crystal & space group & theory & calculated band gap [eV] \\
\hline
GaAlSb$_{2}$ & Pmm2 & TPSS & 0.70 \\